First-principles data

compound & space group & method & ρ$_{RPA}$ [g/cm3] \\
\hline
La$_{3}$GaO$_{6}$ & Cmc2$_{1}$ & derived from the RPA on the volume (on r2SCAN's orbitals) & 6.14 \\